Computed values

At the optB88-vdW//rev-vdW-DF2 level, the reaction AlH(CH3)2F* + RuF4* → Ru(CH3)F4* + AlH(CH3)F* on the Al-terminated RuAl(100) surface (remark: this method puts whole depositions too far uphill) shows a reaction energy with each species adsorbed separately of 0.25 eV.